1. gas-phase reaction IrI3 → IrI2 + I: a collision-limit estimate on ωB97M(2)//PBE0-D3(BJ) (remark: not checked against measurements; a ground state's spin is unsure; spin-orbit coupling is treated only roughly) upper-bound log10 k(p→∞) at 200 °C, with k in s⁻¹ -4.5, upper-bound log10 k(p→∞) at 300 °C, with k in s⁻¹ -1.1, upper-bound log10 k(p→∞) at 400 °C, with k in s⁻¹ 1.3
2. amorphous AlN, one He atom, at one cell's bottleneck, in a ring of 4 Al and 4 N atoms, centred 1.26 Å from the nearest atom of the undisturbed glass, closest contact He to Al 2.00 Å: transition-state theory on r²SCAN+rVV10 (remark: not checked against measurements; a learned potential made the glass; bonds of the glass change; uncertain by an order of magnitude or more; a real film may be far more permeable) base-10 logarithm of the gas permeability of that cell in mol/(m·s·Pa) at 25 °C in the dilute limit -59.6, base-10 logarithm of the gas permeability of that cell in mol/(m·s·Pa) at 200 °C in the dilute limit -42.5, base-10 logarithm of the gas permeability of that cell in mol/(m·s·Pa) at 400 °C in the dilute limit -33.9
3. gaseous SiH3OCH(CH2N(CH3)2)(CH3): PBE0-D3(BJ) total dipole moment 3.50 D, HOMO energy -6.76 eV, calculated energy gap between the HOMO and LUMO 6.46 eV, zero-point vibrational energy (ZPVE) 521.3 kJ/mol, S° at 298 K 417 J/(mol K)
4. intermediate minimum on the potential energy surface for the gas-phase ligand exchange B(CH3)3 + BH3 → BH(CH3)2 + BH2CH3, singlet, with both the old and the new bonds: ωB97X-D3(BJ) distance between the B and C atoms whose bond is broken in the reaction 1.81 Å, Mayer bond order for the boron–carbon bond that undergoes cleavage in the reaction 0.58, distance between the B and H atoms whose bond is broken in the reaction 1.29 Å, Mayer bond order for the boron–hydrogen bond that undergoes cleavage in the reaction 0.50, r_B–H (bond formed during the reaction) 1.34 Å, Mayer bond order (MBO) of the B–H bond created during the reaction 0.44
5. O vacancy in low-density a-InGaZnO4 (density 5.53 g/cm³), 168-atom sample no. 4: r²SCAN + transition-state theory (remark: a learned potential made the glass; not checked against measurements; corrected for the glass's own relaxation) log₁₀ D_eff (cm² s⁻¹) at 100 °C, accounting for trapping in charge state 0, with the Fermi level at the conduction-band minimum -18.1, log₁₀ D_eff (cm² s⁻¹) at 200 °C, accounting for trapping in charge state 0, with the Fermi level at the conduction-band minimum -14.4, log₁₀ D_eff (cm² s⁻¹) at 300 °C, accounting for trapping in charge state 0, with the Fermi level at the conduction-band minimum -12.0, log₁₀ D_eff (cm² s⁻¹) at 400 °C, accounting for trapping in charge state 0, with the Fermi level at the conduction-band minimum -10.3
6. bare W(110), ordered monolayer of the amine C8H19N (R-NH2 → RNH2*, R = octyl), 3.54 molecules per nm², 1 per cell: rev-vdW-DF2 (remark: not checked against measurements) average reaction energy per adsorbate (uncoated surface and gas as reference, negative = favourable) -1.82 eV, area-normalised energy of reaction between the uncoated substrate and the vapour (negative when exothermic) -6.4 eV/nm², bare-substrate work function 5.11 eV
7. the reaction HN(CH3)2* → N(CH3)2* + H* on Rh(111): harmonic transition-state theory on optB88-vdW//rev-vdW-DF2 (remark: the same calculation in rev-vdW-DF2 missed its lab check on barriers) log10(k1/s⁻¹), forward step, T = 200 °C 2.7, log10(k1/s⁻¹), forward step, T = 300 °C 4.6, log10(k1/s⁻¹), forward step, T = 400 °C 6.0, log₁₀(k_−1/s⁻¹), reverse step, per site with θ = 1 for each reacting adsorbate, T = 300 °C 5.2, log₁₀ of the surface reaction probability per collision from the gas phase at 300 °C -0.6
8. free-standing monolayer InSe: r²SCAN+rVV10+SOC (remark: such values missed their lab check) VBM relative to the vacuum level -6.24 eV
9. CN adsorbed on Ru(0001) with an N precoverage of 5.9 nm⁻², 1.02 nm² cell: rev-vdW-DF2 adsorbate net charge from Bader charge analysis -0.65 e, ΔWF on adsorption 0.21 eV, harmonic ν_max of the adsorbate 1704 cm^-1
10. NH2/NH-terminated amorphous Si3N4 (4.3 NH2/nm², 4.3 NH/nm²), methoxo(methyl)bis(methylcyclopentadienyl)hafnium adsorbed on a full inhibitor layer of butanal (bound by butanal → C4H8O*; 0.9 per nm²), 1.16 nm² cell, gas at 10 Pa: transition-state theory on HSE06-D3(BJ)//r²SCAN+rVV10 (remark: not checked against measurements; one patch of a glass that a learned potential made; the slab has a lower form; with estimated vibrations) log₁₀ of the equilibrium fractional surface coverage of the undissociated molecule at 250 °C, reactions excluded -4.1
11. (101) surface of α-cristobalite SiO2 with a single-silanol density of 4.9 nm⁻², O atom (in Cl3H2HfO3Sn; bonded to Sn and Hf; accepting an H bond from O) of the adsorbed product of the step Sn-O-H* + HfCl4 → Sn-O-HfCl3* + HCl (earlier: SnCl4 binds at O-H and loses Cl as HCl, then H2O replaces the grafted group's Cl with OH, releasing HCl (three times)), coverage 0.61 per nm²: r²SCAN ΔSCF on r²SCAN+rVV10 geometries (remark: not checked against measurements; the product may have lower forms) O 1s binding energy shift relative to O bonded to 2 H in gas-phase H2O -3.17 eV, O 1s binding-energy shift excluding final-state relaxation, relative to O coordinated to 2 H in gaseous H2O 0.52 eV, electronic relaxation part of the oxygen 1s XPS shift, referenced to O attached to 2 H in H2O vapour -3.69 eV
12. TiAl in P4/mmm, randomly distributed substitutional Al on Ti sites, 2.9 per 100 lattice sites, or 6% of the Ti sites: r²SCAN on PBEsol geometries approximate percentage of the projected density of states at EF on Ti atoms 98 %, approximate percentage of the projected density of states at EF on Al atoms 2 %
13. sublimation 1/3 Ga3(NMe2)3H6(s) → GaC2H8N(g), molecular crystal, space group P21/c, 4 formula units per primitive cell: PBE0-D4//rev-vdW-DF2 (remark: the same calculation in rev-vdW-DF2 missed its lab check on differences between like compounds) static-lattice sublimation energy 136.9 kJ/mol, sublimation enthalpy ΔH_sub at 298 K 130.4 kJ/mol
14. Sc-doped wurtzite AlN with Sc on 25% of cation sites, (0001) film at 0% biaxial strain, one quasi-random Al36Sc12N48 cell: r2SCAN (remark: the same calculation in r2SCAN+rVV10 missed its lab check) square of the thickness-mode electromechanical coupling factor kt 15.1 %
15. vdW heterojunction of 1L HfS2 on 1L H-MoTe2 with antiparallel AbA-BaC stacking order, sites lettered from the bottom, anions in capitals, strained to a common lattice: rev-vdW-DF2 in Quantum ESPRESSO on VASP's geometries (remark: not checked against measurements; rough, as the gap is nearly or fully closed) potential step ΔV (upper minus lower vacuum) -261.8 mV
16. TaN in P-6m2, F(i) diffusion, in the fastest direction, along [001]: r²SCAN + harmonic transition-state theory (remark: not checked against measurements; a lower path may have been missed) log10 of the diffusion coefficient in m²/s at 100 °C -57.5, log10 of the diffusion coefficient in m²/s at 400 °C -34.5, log10 of the diffusion coefficient in m²/s at 800 °C -23.9, activation energy for diffusion from the Arrhenius slope at 400 °C 3.82 eV, log₁₀ of the diffusivity prefactor in m²/s at 400 °C -5.9